Q: What does DFT (r2SCAN) give for CoIr6Ru5 in Immm?
A: The magnetic moment per atom is 0.19 μ_B/atom.

Task: estimate the DFT-PBEsol result for Pt6RhCo2Sc3 in C2/m.
Answer: magnetic moment per atom 0.30 μ_B/atom

Q: What does hybrid DFT (HSE06) give for Ni5Co in P4/mmm (remark: doubtful: the run may have ended in a false, metastable or unconverged electronic or spin state)?
A: The magnetic moment per atom is 0.97 μ_B/atom.

Q: What does SCAN give for Ni5Sc in P6/mmm?
A: The magnetic moment per atom is 0.32 μ_B/atom.

Q: What does HISS give for the (1 0 0) face of Fe2La3N3P2 in I4/mmm (d_slab = 3.8 Å)?
A: The magnetic moment per atom is 0.55 μ_B/atom.

Task: estimate the BEEF-vdW result for the (1 0 0) face of Sn2Cu2La3 in Immm (d_slab = 10.9 Å).
Answer: magnetic moment per atom 0.15 μ_B/atom

Q: What does HISS give for the (0 1 0) face of Zn3Ni7 in C2/m (d_slab = 7.2 Å) (remark: doubtful: the cells may be in different spin or electronic states, so their differences needn't come from the stated change)?
A: The magnetic moment per atom is 0.60 μ_B/atom.

Task: estimate the DFT (LDA) result for a (110) slab of ZnIr4Fe (roughly 8 Å in thickness, outermost Fe sites occupied by Co).
Answer: magnetic moment per atom 0.26 μ_B/atom

Q: What does DFT (r2SCAN) give for the (11-20) face of AuNiMn4N2 in P-6m2 (d_slab = 5.6 Å)?
A: The magnetic moment per atom is 1.99 μ_B/atom.

Task: estimate the DFT-PBEsol result for CuPt2Co in I4/mmm.
Answer: magnetic moment per atom 0.63 μ_B/atom

Task: estimate the AM05 result for Ni4Co in I4/m.
Answer: magnetic moment per atom 0.83 μ_B/atom

Q: What does DFT (r2SCAN) give for the (001) surface of Rb2CoF4 in I4/mmm (20.5 Å film)?
A: The magnetic moment per atom is 0.43 μ_B/atom.

Task: estimate the DFT-PBEsol result for the (110) surface of Sc5CoAg4 in P4/mmm (4.6 Å film) (remark: doubtful).
Answer: magnetic moment per atom 0.00 μ_B/atom

Q: What does HISS give for the (11-20) face of NiMnF6 in R-3 (d_slab = 9.9 Å)?
A: The magnetic moment per atom is 0.62 μ_B/atom.

Q: What does DFT (LDA) give for the (10-10) face of CuNi in P63/mmc (d_slab = 4.3 Å)?
A: The magnetic moment per atom is 0.18 μ_B/atom.

Q: What does HISS give for a (0001) slab of Ni9Pt2Mn (~12 Å thick ({111} of the parent cubic lattice), outermost Ni replaced by Fe)?
A: The magnetic moment per atom is 1.70 μ_B/atom.

Task: estimate the DFT (LDA) result for 2H-VSe2 in P63/mmc (remark: doubtful: the smearing may have much effect on the result).
Answer: magnetic moment per atom 0.19 μ_B/atom

Q: What does DFT (r2SCAN) give for RuCs4O4 in I4/m (remark: not the ground state)?
A: The magnetic moment per atom is 0.22 μ_B/atom.

Task: estimate the vdW-DF-cx result for the (100) surface of WCo2Ni in I-4m2 (7.1 Å film).
Answer: magnetic moment per atom 0.36 μ_B/atom

Q: What does DFT-PBEsol give for the (0 0 1) face of Mn4UP2 in P42/mnm (d_slab = 7.1 Å)?
A: The magnetic moment per atom is 0.72 μ_B/atom.

Task: estimate the hybrid DFT (HSE06) result for the (0 0 1) face of FeAgO2 in C2/c (d_slab = 9.9 Å) (remark: doubtful: the run may have ended in a false, metastable or unconverged electronic or spin state).
Answer: magnetic moment per atom 0.50 μ_B/atom

Q: What does PBEsol+SOC give for FeTi2O5 in Cmcm?
A: The magnetic moment per atom is 0.50 μ_B/atom.

Q: What does hybrid DFT (HSE06) give for PaCl4 in I41/amd?
A: The magnetic moment per atom is 0.20 μ_B/atom.

Q: What does DFT-PBEsol give for the (10-10) face of Ni3CoNb2 in P63/mmc (d_slab = 4.1 Å)?
A: The magnetic moment per atom is 0.00 μ_B/atom.